Task: estimate the r²SCAN-L result for Ag$_6$SnSb (space group P$\bar{6}$m2, no. 187) (remark: doubtful).
Answer: mixing energy relative to Ag$_3$Sn and Ag$_3$Sb in the P63/mmc structure 0.475 meV atom⁻¹